Task: estimate the DFT-HSE06 result for RhAlSr<sub>2</sub>O<sub>6</sub> [No. 225].
Answer: highest Rh on-site moment magnitude within atom-centered spheres 0.93 Bohr magnetons and highest O on-site moment magnitude within atom-centered spheres 0.11 Bohr magnetons

Task: estimate the r2SCAN+U+rVV10 result for CuOs2F12 [P-1].
Answer: 3d-projected electron count per Cu site in the occupied bands 9.1, centre of gravity of the occupied Cu 3d states with respect to the top of the valence band -4.01 eV, 5d-projected electron count per Os site in the occupied bands 5.0, centre of gravity of the occupied Os 5d states with respect to the top of the valence band -4.42 eV, 2p-projected electron count per F site in the occupied bands 5.5 and centre of gravity of the occupied F 2p states with respect to the top of the valence band -4.30 eV

Task: estimate the r2SCAN+rVV10 result for IrRb<sub>2</sub>Br<sub>2</sub>Cl<sub>4</sub> [No. 139].
Answer: V/N 27.4 Å³/atom

Task: estimate the DFT-r2SCAN result for RhNi<sub>3</sub>Y<sub>2</sub>As<sub>4</sub> [No. 115].
Answer: 4d-projected electron count per Y site in the occupied bands 2.2, centre of gravity of the occupied Y 4d states with respect to the Fermi energy -3.25 eV, 3d-projected electron count per Ni site in the occupied bands 8.9, centre of gravity of the occupied Ni 3d states with respect to the Fermi energy -2.42 eV, 4d-projected electron count per Rh site in the occupied bands 8.3 and centre of gravity of the occupied Rh 4d states with respect to the Fermi energy -2.92 eV

Task: estimate the DFT-r2SCAN result for Zn<sub>11</sub>Nd [No. 141].
Answer: real relative permittivity (n² − k²) at 633 nm 2.8 and Im(ε) at 633 nm 46

Q: What does DFT-r2SCAN give for Bi<sub>2</sub>AgPd<sub>2</sub> [No. 71]?
A: The real relative permittivity (n² − k²) at 633 nm is -7.8 and the Im(ε) at 633 nm is 20.

Task: estimate the r2SCAN+rVV10 result for C<sub>19</sub>H<sub>16</sub>FeOS [No. 1].
Answer: heat of formation -0.01 eV/atom

Q: What does r2SCAN shifted to the HSE06 gap give for Ra<sub>2</sub>LiAtO<sub>6</sub> [No. 225]?
A: The zero-frequency electronic refractive index is 2.01, the electronic contribution to the dielectric constant is 4.02, the refractive index n (λ = 589 nm) is 2.09, the lowest photon energy with direct absorption coefficient α<sub>dir</sub> ≥ 1 μm⁻¹ is 2.83 eV, the calculated absorption threshold measured from the band-gap energy is 0.48 eV and the lowest photon energy with direct absorption coefficient α<sub>dir</sub> ≥ 10 μm⁻¹ is 3.32 eV.

Task: estimate the DFT-r2SCAN result for the 193Ir Mössbauer spectrum of Co6Ni3Ir [P21/m].
Answer: δ(Ir) relative to metallic Ir 1.03 mm/s

Task: estimate the r2SCAN+rVV10 result for PtOF<sub>2</sub> [No. 29].
Answer: heat of formation -1.12 eV/atom

Q: What does DFT-r2SCAN give for Mn<sub>4</sub>GeC<sub>2</sub>As [No. 187]?
A: The G is 76.1 GPa, the Young's modulus (Y) is 196 GPa, the Poisson's ratio σ is 0.29, the crystallographic density D<sub>x</sub> is 7.10 g cm⁻³, the B is 153 GPa and the universal anisotropy index A^U is 0.10.

Q: What does DFT-r2SCAN give for AlMn<sub>4</sub>Zr<sub>5</sub> [No. 47]?
A: The G is 52.6 GPa, the Young's modulus (Y) is 132 GPa, the Poisson's ratio σ is 0.26, the crystallographic density D<sub>x</sub> is 6.17 g cm⁻³, the B is 90.4 GPa and the universal anisotropy index A^U is 0.59.

Task: estimate the DFT-r2SCAN result for GaPt<sub>6</sub>Ba<sub>2</sub>P [No. 166].
Answer: imaginary part of the interband dielectric function at 0.5 eV 66, imaginary part of the interband dielectric function at 0.75 eV 42, imaginary part of the interband dielectric function at 1 eV 22, imaginary part of the interband dielectric function at 1.25 eV 20, imaginary part of the interband dielectric function at 1.5 eV 14 and imaginary part of the interband dielectric function at 2 eV 18

Task: estimate the DFT-r2SCAN result for CuRa<sub>2</sub>PoO<sub>6</sub> [No. 139].
Answer: heat of formation -1.72 eV/atom

Task: estimate the DFT-r2SCAN result for Sr2CuSi3 [Fmmm].
Answer: PDOS(E<sub>F</sub>) of strontium 4d orbitals per eV per atom of Sr 0.14, PDOS(E<sub>F</sub>) of copper 3d orbitals per eV per atom of Cu 0.029 and PDOS(E<sub>F</sub>) of silicon 3p orbitals per eV per atom of Si 0.12

Task: estimate the DFT-r2SCAN result for NiZr<sub>4</sub>N<sub>2</sub> [No. 63].
Answer: density of states at the Fermi level 0.59 per eV per atom